When the gas-phase reaction Hf(CH3O)(MeCp)2(CH3) + C6H5OH → Hf(OC6H5)(CH3O)(MeCp)(CH3) + MeCpH (second reactant: a molecular model of a phenolic hydroxyl; surface modeled: an oxidised carbon mask, or a resist; MeCpH: 1-methylcyclopentadiene) is calculated with ωB97M-V//ωB97X-D3(BJ) (remark: not checked against measurements), the H(products) − H(reactants) at 298 K is -9.1 kJ/mol, the ΔG_rxn (100 °C, 1 bar) is -21.1 kJ/mol, the ΔG_rxn (200 °C, 1 bar) is -22.9 kJ/mol, the ΔG_rxn (300 °C, 1 bar) is -24.5 kJ/mol and the ΔG_rxn (400 °C, 1 bar) is -25.8 kJ/mol.
We ran ωB97M(2)//PBE0-D3(BJ) on the gas-phase reaction Bi(OtBu)3 + NH3 → Bi(NH2)(OtBu)2 + tBuOH (remark: not checked against measurements) and found that its molar enthalpy of reaction, Δ_rH_m, at 298 K is 39.3 kJ/mol.